Relaxed structures from a DFT study of atomic O adsorbed on Rh(211) precovered with 5.6 C per nm²

They can include metastable forms and reference structures, such as a clean host or a free molecule. Learned potentials proposed many of the starting structures, and made any amorphous part.

A slab (C6ORh72), relaxed in rev-vdW-DF2 with the first 36 atoms held:
79
Lattice="10.4379 0 0 -2.0876 10.227 0 0 0 22.5" pbc="T T F"
Rh 9.394 0.852 6
Rh 7.307 2.557 6
Rh 5.219 4.261 6
Rh 3.131 5.966 6
Rh 1.044 7.67 6
Rh -1.044 9.375 6
Rh 3.479 0 6.778
Rh 1.392 1.704 6.778
Rh -0.696 3.409 6.778
Rh 7.654 5.114 6.778
Rh 5.567 6.818 6.778
Rh 3.479 8.523 6.778
Rh 5.915 0.852 7.556
Rh 3.827 2.557 7.556
Rh 1.74 4.261 7.556
Rh -0.348 5.966 7.556
Rh 8.002 7.67 7.556
Rh 5.915 9.375 7.556
Rh 0 0 8.334
Rh 8.35 1.704 8.334
Rh 6.263 3.409 8.334
Rh 4.175 5.114 8.334
Rh 2.088 6.818 8.334
Rh 0 8.523 8.334
Rh 2.436 0.852 9.112
Rh 0.348 2.557 9.112
Rh 8.698 4.261 9.112
Rh 6.611 5.966 9.112
Rh 4.523 7.67 9.112
Rh 2.436 9.375 9.112
Rh 6.959 0 9.89
Rh 4.871 1.704 9.89
Rh 2.783 3.409 9.89
Rh 0.696 5.114 9.89
Rh -1.392 6.818 9.89
Rh 6.959 8.523 9.89
Rh 9.371 0.834 10.641
Rh 7.295 2.551 10.626
Rh 5.213 4.25 10.625
Rh 3.115 5.944 10.635
Rh 1.035 7.666 10.623
Rh -1.044 9.367 10.623
Rh 1.371 1.689 11.413
Rh 9.716 3.383 11.421
Rh 7.632 5.092 11.425
Rh 5.547 6.8 11.424
Rh 3.469 8.5 11.444
Rh 1.374 10.203 11.427
Rh 5.907 9.364 12.14
Rh 5.891 0.822 12.182
Rh 3.767 2.542 12.194
Rh 1.727 4.245 12.174
Rh -0.362 5.91 12.19
Rh 7.97 7.65 12.204
Rh 10.426 0.047 13.021
Rh 8.388 1.707 13.046
Rh 4.152 5.2 13.048
Rh 2.174 6.835 13.037
Rh 6.258 3.455 13.057
Rh 0.026 8.525 13.084
Rh 2.394 9.421 13.727
Rh 2.454 0.874 13.815
Rh 0.342 2.575 13.777
Rh 4.511 7.655 13.842
C 6.609 1.714 13.937
C 4.37 3.447 13.893
Rh 8.745 4.209 13.861
Rh 6.584 5.974 13.86
C 0.442 6.691 13.934
C 8.675 8.582 13.971
Rh 0.897 4.971 14.61
Rh 6.851 8.597 14.591
Rh 4.855 10.14 14.566
Rh 4.81 1.706 14.73
C 1.958 2.436 14.799
Rh -1.302 6.854 14.866
C 7.907 5.398 15.051
Rh 3.083 3.817 15.294
O 5.089 8.402 15.591

A slab (C6ORh72), relaxed in rev-vdW-DF2 with the first 36 atoms held:
79
Lattice="10.4379 0 0 -2.0876 10.227 0 0 0 22.5" pbc="T T F"
Rh 9.394 0.852 6
Rh 7.307 2.557 6
Rh 5.219 4.261 6
Rh 3.131 5.966 6
Rh 1.044 7.67 6
Rh -1.044 9.375 6
Rh 3.479 0 6.778
Rh 1.392 1.704 6.778
Rh -0.696 3.409 6.778
Rh 7.654 5.114 6.778
Rh 5.567 6.818 6.778
Rh 3.479 8.523 6.778
Rh 5.915 0.852 7.556
Rh 3.827 2.557 7.556
Rh 1.74 4.261 7.556
Rh -0.348 5.966 7.556
Rh 8.002 7.67 7.556
Rh 5.915 9.375 7.556
Rh 0 0 8.334
Rh 8.35 1.704 8.334
Rh 6.263 3.409 8.334
Rh 4.175 5.114 8.334
Rh 2.088 6.818 8.334
Rh 0 8.523 8.334
Rh 2.436 0.852 9.112
Rh 0.348 2.557 9.112
Rh 8.698 4.261 9.112
Rh 6.611 5.966 9.112
Rh 4.523 7.67 9.112
Rh 2.436 9.375 9.112
Rh 6.959 0 9.89
Rh 4.871 1.704 9.89
Rh 2.783 3.409 9.89
Rh 0.696 5.114 9.89
Rh -1.392 6.818 9.89
Rh 6.959 8.523 9.89
Rh 9.378 0.831 10.642
Rh 7.292 2.559 10.621
Rh 5.204 4.254 10.627
Rh 3.123 5.955 10.622
Rh 1.024 7.646 10.634
Rh -1.052 9.373 10.623
Rh 1.359 1.678 11.429
Rh 9.719 3.4 11.414
Rh 7.622 5.098 11.418
Rh 5.533 6.799 11.449
Rh 3.473 8.498 11.424
Rh 1.376 10.202 11.424
Rh 5.913 9.363 12.136
Rh 5.902 0.81 12.201
Rh 3.768 2.511 12.178
Rh 1.678 4.249 12.208
Rh -0.362 5.952 12.189
Rh 7.989 7.646 12.182
Rh 8.398 1.706 13.014
Rh 2.066 6.925 13.032
Rh 0.041 8.526 13.012
Rh 10.427 0.037 13.057
Rh 6.248 3.435 13.092
Rh 4.165 5.195 13.092
Rh 6.66 5.949 13.729
Rh 0.345 2.561 13.816
Rh 8.682 4.3 13.772
Rh 4.503 7.697 13.821
Rh 2.354 0.89 13.864
C 4.386 3.385 13.901
C 2.24 5.201 13.909
Rh 2.419 9.359 13.864
C 6.684 1.674 13.95
C -1.656 8.553 13.981
Rh -1.337 6.758 14.598
Rh 6.902 8.448 14.562
Rh 4.993 10.132 14.591
Rh 2.658 3.485 14.764
C -0.178 4.117 14.807
Rh 4.9 1.749 14.878
C 3.665 0.294 15.075
Rh 0.86 5.582 15.223
O 5.166 8.36 15.578

A slab (C6ORh72), relaxed in rev-vdW-DF2 with the first 36 atoms held:
79
Lattice="10.4379 0 0 -2.0876 10.227 0 0 0 22.5" pbc="T T F"
Rh 9.394 0.852 6
Rh 7.307 2.557 6
Rh 5.219 4.261 6
Rh 3.131 5.966 6
Rh 1.044 7.67 6
Rh -1.044 9.375 6
Rh 3.479 0 6.778
Rh 1.392 1.704 6.778
Rh -0.696 3.409 6.778
Rh 7.654 5.114 6.778
Rh 5.567 6.818 6.778
Rh 3.479 8.523 6.778
Rh 5.915 0.852 7.556
Rh 3.827 2.557 7.556
Rh 1.74 4.261 7.556
Rh -0.348 5.966 7.556
Rh 8.002 7.67 7.556
Rh 5.915 9.375 7.556
Rh 0 0 8.334
Rh 8.35 1.704 8.334
Rh 6.263 3.409 8.334
Rh 4.175 5.114 8.334
Rh 2.088 6.818 8.334
Rh 0 8.523 8.334
Rh 2.436 0.852 9.112
Rh 0.348 2.557 9.112
Rh 8.698 4.261 9.112
Rh 6.611 5.966 9.112
Rh 4.523 7.67 9.112
Rh 2.436 9.375 9.112
Rh 6.959 0 9.89
Rh 4.871 1.704 9.89
Rh 2.783 3.409 9.89
Rh 0.696 5.114 9.89
Rh -1.392 6.818 9.89
Rh 6.959 8.523 9.89
Rh 9.393 0.842 10.629
Rh 7.285 2.534 10.636
Rh 5.212 4.258 10.624
Rh 3.11 5.942 10.635
Rh 1.033 7.667 10.62
Rh -1.047 9.368 10.627
Rh 1.381 1.682 11.419
Rh 9.731 3.38 11.425
Rh 7.629 5.085 11.427
Rh 5.55 6.803 11.419
Rh 3.458 8.507 11.419
Rh 1.37 10.215 11.427
Rh 5.888 0.849 12.168
Rh 3.81 2.539 12.217
Rh 1.738 4.242 12.178
Rh -0.355 5.911 12.177
Rh 7.969 7.622 12.181
Rh 5.857 9.364 12.218
Rh 8.326 1.778 13.042
Rh 6.305 3.438 13.05
Rh 4.146 5.171 13.003
Rh 2.179 6.833 13.038
Rh 0.016 0.018 13.087
Rh 0.051 8.546 13.075
Rh 8.689 4.247 13.745
Rh 2.438 9.393 13.706
Rh 2.48 0.911 13.836
Rh 0.354 2.597 13.776
C 8.613 0.051 13.921
C 4.471 3.469 13.915
Rh 6.636 5.912 13.867
C 0.429 6.69 13.901
Rh 4.475 7.69 13.885
C 8.69 8.414 13.903
Rh 0.859 4.987 14.627
Rh 6.833 0.071 14.681
Rh 4.876 1.702 14.657
C 1.969 2.49 14.783
Rh -1.339 6.696 14.752
Rh 6.974 8.557 14.873
C 5.787 7.058 15.083
Rh 3.099 3.861 15.261
O 5.871 0.923 16.065

A slab (C6ORh72), relaxed in rev-vdW-DF2 with the first 36 atoms held:
79
Lattice="10.4379 0 0 -2.0876 10.227 0 0 0 22.5" pbc="T T F"
Rh 9.394 0.852 6
Rh 7.307 2.557 6
Rh 5.219 4.261 6
Rh 3.131 5.966 6
Rh 1.044 7.67 6
Rh -1.044 9.375 6
Rh 3.479 0 6.778
Rh 1.392 1.704 6.778
Rh -0.696 3.409 6.778
Rh 7.654 5.114 6.778
Rh 5.567 6.818 6.778
Rh 3.479 8.523 6.778
Rh 5.915 0.852 7.556
Rh 3.827 2.557 7.556
Rh 1.74 4.261 7.556
Rh -0.348 5.966 7.556
Rh 8.002 7.67 7.556
Rh 5.915 9.375 7.556
Rh 0 0 8.334
Rh 8.35 1.704 8.334
Rh 6.263 3.409 8.334
Rh 4.175 5.114 8.334
Rh 2.088 6.818 8.334
Rh 0 8.523 8.334
Rh 2.436 0.852 9.112
Rh 0.348 2.557 9.112
Rh 8.698 4.261 9.112
Rh 6.611 5.966 9.112
Rh 4.523 7.67 9.112
Rh 2.436 9.375 9.112
Rh 6.959 0 9.89
Rh 4.871 1.704 9.89
Rh 2.783 3.409 9.89
Rh 0.696 5.114 9.89
Rh -1.392 6.818 9.89
Rh 6.959 8.523 9.89
Rh 9.375 0.828 10.635
Rh 7.296 2.549 10.623
Rh 5.22 4.26 10.62
Rh 3.114 5.938 10.636
Rh 1.038 7.662 10.622
Rh -1.04 9.367 10.62
Rh 1.379 1.68 11.423
Rh 9.724 3.384 11.414
Rh 7.631 5.093 11.425
Rh 5.553 6.806 11.42
Rh 3.465 8.499 11.429
Rh 1.381 10.198 11.432
Rh 3.784 2.54 12.148
Rh 5.901 9.363 12.138
Rh 5.906 0.826 12.208
Rh 1.728 4.235 12.201
Rh -0.362 5.916 12.188
Rh 7.969 7.654 12.199
Rh -0.013 0.061 13.036
Rh 4.168 5.204 13.033
Rh 2.172 6.818 13.045
Rh 8.425 1.707 13.051
Rh 6.286 3.427 13.059
Rh 0.027 8.525 13.076
Rh 0.326 2.568 13.71
Rh 2.428 9.373 13.71
Rh 2.375 0.789 13.844
C 4.445 3.474 13.843
Rh 4.511 7.651 13.839
Rh 8.721 4.219 13.882
Rh 6.586 5.974 13.858
C 0.44 6.716 13.928
C 6.747 1.744 14.001
C 8.661 8.583 13.966
Rh 0.739 4.97 14.649
Rh 6.839 8.607 14.587
Rh 4.831 10.157 14.589
Rh 4.77 1.696 14.707
Rh 2.687 3.388 14.727
Rh -1.33 6.86 14.851
C 7.881 5.4 15.081
C 2.922 1.609 15.413
O 5.085 8.399 15.586

A slab (C6ORh72), relaxed in rev-vdW-DF2 with the first 36 atoms held:
79
Lattice="10.4379 0 0 -2.0876 10.227 0 0 0 22.5" pbc="T T F"
Rh 9.394 0.852 6
Rh 7.307 2.557 6
Rh 5.219 4.261 6
Rh 3.131 5.966 6
Rh 1.044 7.67 6
Rh -1.044 9.375 6
Rh 3.479 0 6.778
Rh 1.392 1.704 6.778
Rh -0.696 3.409 6.778
Rh 7.654 5.114 6.778
Rh 5.567 6.818 6.778
Rh 3.479 8.523 6.778
Rh 5.915 0.852 7.556
Rh 3.827 2.557 7.556
Rh 1.74 4.261 7.556
Rh -0.348 5.966 7.556
Rh 8.002 7.67 7.556
Rh 5.915 9.375 7.556
Rh 0 0 8.334
Rh 8.35 1.704 8.334
Rh 6.263 3.409 8.334
Rh 4.175 5.114 8.334
Rh 2.088 6.818 8.334
Rh 0 8.523 8.334
Rh 2.436 0.852 9.112
Rh 0.348 2.557 9.112
Rh 8.698 4.261 9.112
Rh 6.611 5.966 9.112
Rh 4.523 7.67 9.112
Rh 2.436 9.375 9.112
Rh 6.959 0 9.89
Rh 4.871 1.704 9.89
Rh 2.783 3.409 9.89
Rh 0.696 5.114 9.89
Rh -1.392 6.818 9.89
Rh 6.959 8.523 9.89
Rh 9.375 0.829 10.642
Rh 7.298 2.551 10.623
Rh 5.199 4.239 10.639
Rh 3.12 5.965 10.621
Rh 1.041 7.663 10.629
Rh -1.047 9.367 10.623
Rh 1.37 1.677 11.423
Rh 9.724 3.375 11.433
Rh 7.63 5.091 11.412
Rh 5.536 6.816 11.438
Rh 1.384 10.211 11.403
Rh 3.462 8.496 11.455
Rh 5.893 9.372 12.134
Rh 5.887 0.85 12.212
Rh 3.823 2.538 12.167
Rh 1.733 4.202 12.197
Rh -0.388 5.915 12.179
Rh 7.97 7.654 12.193
Rh 10.406 0.067 13.045
Rh 8.366 1.704 13.023
Rh 6.24 3.475 13.045
Rh 4.258 5.143 13.032
Rh 2.118 6.818 13.103
Rh 0.03 8.569 13.059
Rh 6.634 5.934 13.748
Rh 2.44 0.907 13.779
Rh 4.513 7.685 13.812
Rh 2.438 9.447 13.813
Rh 0.365 2.499 13.853
Rh 8.637 4.267 13.859
C 2.54 4.978 13.942
C 0.275 6.76 13.895
C 8.666 8.569 13.926
C 6.587 1.775 13.958
Rh 3.015 3.27 14.618
Rh 6.84 8.545 14.572
Rh 4.88 10.18 14.573
C 4.065 0.791 14.789
Rh 8.97 6.805 14.768
Rh 0.773 5.107 14.869
C -0.486 3.669 15.058
Rh 5.219 2.136 15.301
O 5.069 8.434 15.571
